First-principles data

compound & symmetry & case & method & remark & result & measured \\
\hline
SrZn2PAs & P3m1, No. 156 & - & DFT-PBEsol & - & atomic volume 21 A^3/atom & - \\
SrFeNC2 & P4/mmm, No. 123 & - & DFT-PBE & - & density of states within about 0.2 eV of the Fermi energy 0.802 states/eV per atom; spin polarisation near the Fermi level -48.59 %; maximum site-projected spin moment 0.274 Bohr magnetons & - \\
delta′-LiAl3 & Pm-3m & +0.75% uniaxial strain along [111] & DFT-PBEsol & without LO-TO splitting & highest Γ-point phonon frequency 374 1/cm & - \\
ordered SnS0.5Se0.5 & Fd-3m, No. 227 & - & DFT-PBE & - & atomic volume 26 A^3/atom & - \\
ordered Ga0.5Al0.5N & P3m1, No. 156 & +4.5% (0001) biaxial strain, out-of-plane dimension fixed & PBE+D3(BJ) & - & theoretical minimum direct energy gap 2.170 eV & - \\
zirconium monosilicide & Fm-3m, No. 225 & - & DFT (LDA) & - & ΔH_f -0.8 eV per atom & ZrSi (B27 orthorhombic, Pnma): formation enthalpy = -35 kcal/mol \\
Ta3Ni8Al & R3m & - & PET-OMat-S (machine-learned potential) & - & G_Hill 84.81 GPa; polycrystalline Young's modulus (Hill) 224.5 GPa; elastic stiffness constant C11 336.1 GPa; elastic stiffness constant C12 156.1 GPa; elastic stiffness constant C13 144.4 GPa; elastic stiffness constant C33 348.2 GPa & - \\
ordered Mo0.5W0.5O3 & Amm2, No. 38 & -0.8% isotropic strain within the (001) plane & DFT-PBEsol & - & strain energy E_s 1.579 meV atom⁻¹; half-trace of the in-plane stress tensor (compression negative) -2.290 GPa & - \\